At the transition-state theory on rev-vdW-DF2//r2SCAN+rVV10 (no better than guessing on published processes) level, the initial uptake of HfI4 after the inhibitor acetylacetone (enol) (100 Pa; a layer with a one-molecule gap in each cell wherever it stays) on bare W(110) versus amorphous Si3N4 with 4.3 NH2 and 4.3 NH per nm² (precursor supplied at 10 Pa) (remark: this method missed its lab check on sticking probabilities; first steps on ideal surfaces, not a film's selectivity; one patch of a glass that a learned potential made; the slab has a lower form; this approach missed its lab check on selectivity; uptake on Si3N4 may be too high; uptake on W(110) may be too high) shows a log10 of the uptake rate ratio of W(110) to Si3N4 at 150 °C of 0.0, a log10 of the uptake rate ratio of W(110) to Si3N4 at 250 °C of 0.0 and a log10 of the uptake rate ratio of W(110) to Si3N4 at 350 °C of 0.0.